Computed values

Calculations on Hf3Ge3N8 in R-3m, #166 with SevenNet-l3i5 (machine-learned potential) yield a formation energy of -0.75 eV/atom.